Simulation summary

With HSE06, we obtain for a vacancy of Ga next to interstitial F in wurtzite GaN in P63mc (charge +1, spin 3/2, about C3v symmetry, nucleus: Ga with 4 N at 1.92 to 1.94 Å, 1.92 Å from the atom with the most spin, mean of 6 alike) (remark: a state with opposed spins is lower; the ground state is unsure; the isotropic part lacks core polarization) a ⁶⁹Ga A-tensor eigenvalue of least magnitude of -34.5 MHz, a middle principal value of A(⁶⁹Ga) by magnitude of -35.5 MHz and a ⁶⁹Ga A-tensor eigenvalue of largest magnitude of -35.7 MHz.
With HSE06, we obtain for a gallium–oxygen divacancy ($\mathrm{V_{Ga}}$–$\mathrm{V_{O}}$) in monoclinic gallia (charge 0, spin 1/2, on the Ga site with 4 O at a mean 1.84 Å and the O site with 3 Ga at a mean 1.91 Å, about Cs symmetry, nucleus: Ga with 6 O at 1.91 to 2.14 Å, 1.98 Å from the atom with the most spin, mean of 2 alike) (remark: the isotropic part lacks core polarization) a ⁶⁹Ga A-tensor eigenvalue of least magnitude of -84.0 MHz, a middle principal value of A(⁶⁹Ga) by magnitude of -85.0 MHz and a ⁶⁹Ga A-tensor eigenvalue of largest magnitude of -86.9 MHz.
With HSE06, we obtain for a gallium–phosphorus divacancy ($\mathrm{V_{Ga}}$–$\mathrm{V_{P}}$) in gallium(III) phosphide (GaP) (charge +1, spin 1/2, about Cs symmetry, nucleus: Ga with 4 P at 2.34 to 2.41 Å, 5.77 Å from the atom with the most spin, mean of 2 alike) (remark: the isotropic part lacks core polarization) a ⁶⁹Ga A-tensor eigenvalue of least magnitude of 35.0 MHz, a middle principal value of A(⁶⁹Ga) by magnitude of 35.6 MHz and a ⁶⁹Ga A-tensor eigenvalue of largest magnitude of 50.4 MHz.
With HSE06, we obtain for iron on the gallium site ($\mathrm{Fe_{Ga}}$) in monoclinic indium gallium zinc oxide (InGaZnO$_4$) in P2/m (Ga and Zn ordered in rows, charge 0, spin 5/2, about Cs symmetry, nucleus: Ga with 5 O at 1.87 to 2.17 Å, 3.31 Å from the atom with the most spin, mean of 2 alike) (remark: the isotropic part lacks core polarization) a ⁶⁹Ga A-tensor eigenvalue of least magnitude of 5.72 MHz, a middle principal value of A(⁶⁹Ga) by magnitude of 6.36 MHz and a ⁶⁹Ga A-tensor eigenvalue of largest magnitude of 8.35 MHz.
With HSE06, we obtain for the carbon interstitial ($\mathrm{C_{i}}$) in gallium(III) arsenide (GaAs) (charge 0, spin 1, about Cs symmetry, nucleus: Ga with 1 C at 1.97 Å and 3 As at 2.43 to 2.54 Å, 1.97 Å from the atom with the most spin, the higher in isotropic coupling's size of 2 such) (remark: the isotropic part lacks core polarization) a ⁶⁹Ga A-tensor eigenvalue of least magnitude of 73.7 MHz, a middle principal value of A(⁶⁹Ga) by magnitude of 74.2 MHz and a ⁶⁹Ga A-tensor eigenvalue of largest magnitude of 86.6 MHz.